First-principles data

Compound, Space group, Method, Magnitude of CQ(Nb) [MHz], Highest NQR transition frequency for Nb [MHz]
Ru₃NbZr₂, #65, r²SCAN, 5.65, 0.936